Calculated properties

Compound & Space group & System & Functional & Result \\
\hline
Nb$_{2}$Ru$_{3}$In & P4/mmm & - & DFT (PBEsol) & near-Fermi-level density of states (DOS, window half-width ≈ 0.4 eV) 0.875 states/eV per atom \\
Ti$_{3}$AlC$_{2}$ MAX phase & - & O$_{\mathrm{C}}$ center, 1 out of 16 & hybrid DFT (HSE06) & near-Fermi-level density of states (DOS, window half-width ≈ 0.4 eV) 0.239 states/eV per atom \\
Ru2O5 & C2/m & neutral Ru vacancy, 28-atom cell & DFT (PBEsol) & near-Fermi-level density of states (DOS, window half-width ≈ 0.4 eV) 0.570 states/eV per atom \\
VNi$_{2}$Al & P4/mmm & neutral vanadium-on-Ni antisite defect, periodic cell with 32 atoms & DFT (r2SCAN) & near-Fermi-level density of states (DOS, window half-width ≈ 0.4 eV) 0.839 states/eV per atom \\
RuI$_{3}$ & P6$_{3}$/mcm & I$_{\mathrm{Ru}}^{0}$ center, periodic cell with 24 atoms & HSE06+D3(BJ) & near-Fermi-level density of states (DOS, window half-width ≈ 0.4 eV) 0.260 states/eV per atom \\
Cr$_{2}$AlC & R$\bar{3}$m & Sn$_{\mathrm{Al}}$ center, 1 out of 7 & DFT (PBEsol) & near-Fermi-level density of states (DOS, window half-width ≈ 0.4 eV) 0.893 states/eV per atom; net μ$_{spin}$ per cell 8.018 μ_B; max. atomic spin moment m$_{s}$ 0.568 μ_B \\
Y4SnSiS2 & I-4m2 & - & r²SCAN+D3(BJ) & near-Fermi-level density of states (DOS, window half-width ≈ 0.4 eV) 0.219 states/eV per atom; E$_{mix}$ (ref. Y$_{2}$SiS and Y$_{2}$SnS, both I41/amd) 18.31 meV/atom \\
Hf3TaMn4 & P4/mmm & - & r²SCAN+rVV10 & near-Fermi-level density of states (DOS, window half-width ≈ 0.4 eV) 0.874 states/eV per atom; spin polarization ratio near the Fermi energy -60.96 %; max. atomic spin moment m$_{s}$ 1.563 μ_B \\